crystal	symmetry	case	functional	remark	result
amorphous oxide of Ga and Zn in the atomic ratio 1:5	-	O atom (of a hydroxyl; neighbours Zn at 2.07 Å (which has 5 O), Zn at 2.07 Å (5 O), Zn at 2.11 Å (4 O); H at 0.969 Å; 0.97 Å from the defect) at interstitial H (charge -1; as a hydroxyl; nearest metals Zn at 2.4 Å, Zn at 2.5 Å, Zn at 2.6 Å, Zn at 2.6 Å and Zn at 2.8 Å)	r²SCAN ΔSCF	a learned potential made the glass; it may ionize in a larger cell; metals trap two of the electrons, and in HSE06 such forms are almost never as stable as charge +1; includes a lasting rearrangement of the glass; without the cell's charged background, about 0.2 eV higher per unit of positive charge	core-level O 1s binding-energy shift (relative to its element's mean in the defect-free film) 1.08 eV
AlN(10-10), with one OH on each top Al and one H on each top N	-	etch step *NH + HF(g) → F (on 1 Al) + *NH-H (HF splitting its H-F bond), 0.93 nm² cell	r²SCAN+rVV10	the surface is metastable, as it has a lower form	Bader charge of the reacting Al atom at the transition state 2.53 e; Bader charge of the reacting N atom at the transition state -1.99 e; Bader charge of the reacting F atom at the transition state -0.84 e; Bader charge of the reacting H atom at the transition state 0.56 e
amorphous In-Zn oxide (In:Zn = 2:1)	-	In atom (bonded to 5 O at 2.08 to 2.33 Å), defect-free, quenched sample 4	LAK on r²SCAN geometries	such values missed their lab check, which had only other elements; a learned potential made the glass; the sign means little, as η is near 1	quadrupole coupling C_Q of ¹¹⁵In 143 MHz
decomposition of surface-bound SiBrI to surface-bound SiBr and I on Si-terminated ZrSi2(021) (c < a < b)	-	-	optB88-vdW//rev-vdW-DF2	not checked against measurements	reaction energy (each species adsorbed separately) -0.96 eV
bare Al(111)	-	ordered monolayer of the alkyne C12H5F17 (R-C≡CH → RCC* + ½ H2, R = 1H,1H,2H,2H-perfluorodecyl), 2.42 molecules per nm², 1 per cell	r²SCAN+rVV10 on rev-vdW-DF2 geometries	this kind of calculation missed its lab check; such changes were mostly too negative; a thicker slab binds a little more weakly	change in work function on coating 0.02 eV
α-quartz SiO2	P3221	P on Si's site next to Sn on Si's site, in its lowest form at each charge	HSE	the supercell may bias an open shell's anisotropy; not checked against measurements	transition level above the valence band top at a hydrostatic volume change of -1.5% (+1/0) 4.831 eV; transition level above the valence band top at a hydrostatic volume change of +1.5% (+1/0) 4.736 eV; transition level above the valence band top at -2% biaxial strain in the (001) plane (+1/0) 4.863 eV; transition level above the valence band top at +2% biaxial strain in the (001) plane (+1/0) 4.693 eV; transition level above the valence band top at -1% strain under uniaxial stress along [100] in the most favourable orientation (+1/0) 4.804 eV; transition level above the valence band top at +1% strain under uniaxial stress along [100] in the most favourable orientation (+1/0) 4.761 eV
a single H adatom on bare TaC(100)	-	-	rev-vdW-DF2	the same calculation in r2SCAN+rVV10 missed its lab check on barriers	hopping diffusion barrier in the easiest direction 0.678 eV
CH3/NbSi2(10-12) (Si-terminated, Si precoverage 13.7 nm⁻²)	-	cell cross-section 1.53 nm^2	rev-vdW-DF2	the surface itself rearranges; the layer rearranges into a higher form than its reference, and a lower one may exist; the layer has a lower arrangement that the search missed	net Bader charge on the adsorbate -0.63 e; work function change on adsorption -0.13 eV; highest harmonic wavenumber of the adsorbate 3019 cm-1
reaction Ru(EtCp)2(g) + AlH3(N(CH3)3)(g) → RuAl(s) + 3/2 CH3CCH(g) + 23/4 C2H4(g) + HCN(g)	-	-	rev-vdW-DF2	this method missed its lab check, putting depositions too far uphill	electronic reaction energy 6.02 eV; reaction free energy with each gas at 1 bar (200 °C) 0.50 eV; reaction free energy with each gas at 1 bar (300 °C) -0.57 eV; reaction free energy with each gas at 1 bar (400 °C) -1.63 eV
clean TiN(100)	-	Cl atom (bonded to Ti of the surface; one of 2 alike) of intact adsorbed SOCl2, θ = 0.86 nm⁻²	r²SCAN+rVV10	partly dissociated, with a bond stretched by over 18%; at best metastable, as a reacted form is lower	bond length Cl-Ti (to the surface) 2.50 Å; height above the adsorbate-free surface's top heavy atom 2.5 Å
bixbyite indium oxide	-	defect pair of magnesium substituting for indium and gallium substituting for indium, charge 0, spin 1/2, on the In site with 6 O at a mean 2.18 Å and the In site with 6 O at a mean 2.19 Å, about C1 symmetry, nucleus: Ga with 6 O at 2.00 to 2.15 Å, part of the defect, 2.15 Å from the atom with the most spin	HSE	a lower, rearranged state exists	quadrupole coupling eQVzz/h of ⁶⁹Ga 14.2 MHz; field-gradient asymmetry η 0.49; net spin on the atom (in its Voronoi cell) -0.007 electrons; net s spin on the atom (in its PAW sphere) -0.003 electrons; net p spin on the atom (in its PAW sphere) -0.005 electrons; net d spin on the atom (in its PAW sphere) -0.001 electrons
La-doped polar orthorhombic Hf0.25Zr0.75O2 (Pca2₁) with La on 6.25% of cation sites and charge-compensating vacancies on 1.56% of O sites	-	no applied stress, one SQS realization with cell contents Zr23Hf7La2O63	DFT-LDA	not checked against measurements	lattice constant a 5.233 Å; lattice constant b 5.032 Å; lattice constant c 5.067 Å
amorphous La2Si2O7	-	reaction Si-O + CH3OH → Si-OCH3 + H-O of one molecule with one Si-O bond, mean over 3 typical bonds	PBE0-D3(BJ) on r²SCAN+rVV10 geometries	the same calculation in r2SCAN+rVV10 missed its lab check on reaction energies; a learned potential made the glass; the search is unsure in glasses with a metal	reaction energy (from the free gas and the empty glass, negative if favourable) 1.15 eV
(111) face of bare palladium	-	ordered monolayer of the carboxylic acid C11H5F17O2 (R-COOH → RCOO* + ½ H2, R = 1H,1H,2H,2H-perfluorodecyl), 2.54 molecules/nm², 1 per cell	r²SCAN+rVV10 on rev-vdW-DF2 geometries	not checked against measurements; r2SCAN+rVV10's magnetism here may be an artefact	work function of the uncoated surface 5.34 eV
amorphous oxide of In and Ga in the atomic ratio 2:1	-	O atom (bonded to 1 In and 2 Ga; 3.84 Å from the defect) at interstitial H (charge +1; as a hydroxyl; nearest metals In at 2.5 Å, In at 2.6 Å, In at 2.8 Å, Ga at 2.9 Å and In at 3.0 Å)	r²SCAN	not checked against measurements; a learned potential made the glass; includes a lasting rearrangement of the glass; without the cell's charged background, about 0.2 eV higher per unit of positive charge; with the core hole its sign may differ	initial-state O 1s binding-energy shift (relative to its element's mean in the defect-free film) 0.11 eV; initial-state O 1s binding-energy shift (relative to the same atom without the defect) 0.05 eV
CH3CH2OH* → CH2CH2OH* + H* on Ru(0001) precovered with 1.3 cod nm⁻²	-	1.59 nm² cell, cod: 1,5-cyclooctadiene	rev-vdW-DF2	this method missed its lab check on clean surfaces' barriers; any barrier to entering the layer is left out	energy of the transition state relative to the gas-phase reactant -0.03 eV